Simulation summary

Q: What does DD-r2SCAN give for Cr on Al's site in wurtzite AlN in P63mc (net spin 2 μB at charge +1 and 3 μB at charge 0) (remark: such values missed their lab check)?
A: The emission width at 0 K (electron capture at charge +1) is 0.67 eV and the emission width at 0 K (hole capture at charge 0) is 0.61 eV.

Task: estimate the DD-r2SCAN result for W on Hf's site next to interstitial H in monoclinic HfO2 in P21/c (net spin 1 μB at charge +2 and 2 μB at charge +1, in a metastable form at charge +1) (remark: the pair isn't bound at some charges; the host also self-traps holes; such values missed their lab check).
Answer: emission width at 0 K (hole capture at charge +1) 0.55 eV